Calculated properties

## monoclinic HfO<sub>2</sub> in No. 14, C–C complex (C<sub>O</sub>–C<sub>O</sub>), charge -2, at a 4-fold site of O and a 3-fold site of O, C1 symmetry, local vibrational mode: the highest of 2, mainly a stretch of C-C
RPBE at r2SCAN's lattice results
remark: its lab check passed, but had no case like this
harmonic vibrational frequency: 966 cm-1

## Si(100)-(2×1), with one H on each dimer atom, gain peak (mostly the antisymmetric C-H stretch of CH2 bonded to C and Si) in the infrared difference spectrum (after less before, reacting groups only, field normal to the surface, 20 cm-1 line width) of the step Si-H* + Si(nPr)(OMe)3 → Si-Si(nPr)(OMe)2* + MeOH, 1.2 nm² cell
r2SCAN+rVV10 results
remark: the product may have lower forms
harmonic frequency: 3042 cm-1

## β-Si3N4(0001) with 6.0 NH2 and 6.0 NH per nm², band of the antisymmetric N-H stretch of weakly hydrogen-bonded NH2 bonded to Si (one mode per cell) at the reacting site after the step N-H* + SiMe2(NMe2)2 → N-SiMe(NMe2)2* + CH4, 1.5 nm² cell
rev-vdW-DF2 results
remark: such values missed their lab check in r2SCAN+rVV10; the product may have lower forms
harmonic frequency: 3472 cm-1

## amorphous SiO2 with 4.1 OH per nm², band of the O-H stretch of hydrogen-bonded OH bonded to Si (the higher in wavenumber of 2 such; 2 modes per cell) at the reacting site after the step O-H* + SiMe3Cl → O-SiMe3* + HCl, 1.5 nm² cell
GGA-PBEsol results
remark: such values missed their lab check in r2SCAN+rVV10; one small patch, and a learned potential made the glass; the product may have lower forms
intensity-weighted centroid of the harmonic frequencies: 3354 cm-1

## 4H-SiC in P63mc, Al on Si's site next to B on Si's site, 4H polytype, charge 0, Cs symmetry, local vibrational mode: the highest of 3, mostly of atoms other than the defect's B, in a phonon gap
r²SCAN results
remark: its lab check passed, but had no case like this; the structure may be metastable in r2SCAN
harmonic vibrational frequency: 711 cm-1
harmonic wavenumber ν̃ after ¹¹B → ¹⁰B isotope substitution of the defect boron atom: 714 cm-1
harmonic LVM frequency ω with ¹³C instead of ¹²C at one C neighbor 1.66 Å from the defect B atom: 703 cm-1